Calculated properties

compound & system & theory & remark & vacuum level difference between the polar faces (positive minus negative) [eV] \\
\hline
freestanding (111) membrane of 5 cation layers taken from the rhombohedral R3 polymorph of HfO2 & indexed on a 5.1 × 5.1 × 5.1 Å cell, with 2 × (O replaced by NH) on each face per 44 Å² cell, faces named by its polarization as cut & r2SCAN+rVV10 & not checked against measurements; the film left that phase as it relaxed, and what it became depends on the search; sensitive to the arrangement of H & 0.00 \\
a free-standing (101) film of 8 cation layers cut from polar orthorhombic (Pca21) Hf0.5Zr0.5O2 & polar axis c, Hf and Zr in alternate planes, with 3 HF taken up on each face per 37 Å² cell & LDA on r2SCAN+rVV10 geometries & not checked against measurements; it may have no barrier to the lower form; sensitive to the arrangement of H; only metastable & -2.29 \\